Computed values

NiSi2 (Fm-3m) / r²SCAN / bulk modulus (uniform strain with no internal relaxation) 159 GPa